cubic Sr2TiPbO6 [Fm-3m] | HSE06 | calculated electronic band gap: 3.39 eV
B4N3P [Cm], +0.75% biaxial strain in the (001) plane | HSE06@PBE | calculated electronic band gap: 2.33 eV
MoReTe4 [P-6m2], at 3 GPa | rVV10 | lattice parameter a: 3.593 Å | lattice parameter c: 13.46 Å | theoretical density: 8.746 g/cm^3 | mean distance to the closest neighbouring atom: 2.735 Å | shortest Mo nearest-neighbour distance: 2.755 Å | longest Mo–neighbour distance in the first coordination sphere: 2.755 Å
VP2 [C2/m] | PBEsol | formation enthalpy: -0.73 eV atom⁻¹
Mg3Au3GaSb [R3m] | PBE | formation enthalpy: -0.31 eV atom⁻¹
cubic KI [Pm-3m], (110) plane strained biaxially by +1.6% | PBEsol | calculated min. direct gap: 3.556 eV; vs expt.: unstrained KI (Fm-3m): band gap 6.34 eV
rhombohedral LiMn4O8 [R-3m] | PBE | max. atomic spin moment ms: 2.705 μ_B
orthorhombic AuIn3 [Immm] | PBEsol | formation enthalpy: -0.06 eV atom⁻¹
monoclinic Sc3Ga2AlN6 [Cm], (100) plane strained biaxially by +1.6% | PBE | lattice parameter a: 11.65 Å | b-axis length: 3.429 Å | lattice parameter c: 7.949 Å | theoretical density: 4.096 g/cm^3 | mean distance to the closest neighbouring atom: 2.002 Å | shortest Sc nearest-neighbour distance: 2.065 Å
orthorhombic FeSe [Cmme] | r2SCAN+rVV10 (remark: doubtful: the gap is so narrow that the bands may be crossed or inverted) | calculated electronic band gap: 0.11 eV
trigonal AuCrTe2 [P-3m1] | PBE | formation enthalpy: -0.04 eV atom⁻¹
trigonal CSi2 [P-3m1] | GFN1-xTB (tight binding) (remark: doubtful: it relaxed to a cell whose proportions differ from the given one's by over 8%) | mean atomic volume: 14.5 Å³/atom